## Rb2PdO2 (space group Immm)
PBEsol results
static dielectric constant: 9.9

## trigonal Na3H2F (space group P-3m1, no. 164)
PBEsol results
calculated band gap: 3.40 eV

## orthorhombic Ti3Os (space group Immm, no. 71)
LDA results
formation energy: -0.44 eV per atom

## rhombohedral Ga2Al5As2Sb5 (space group R3m, no. 160), ε_[0001] = +2.4%, uniaxial
LDA results
calculated smallest direct gap: 0.227 eV